Calculations on Ta3In (P4/mmm) with mBEEF yield a volume of 18.2 A^3/atom.